vdW-DF-cx predicts that O6ReW [P4/mmm, tetragonal] (at 3 GPa) has a N(E_F) of 0.162 states/eV per atom.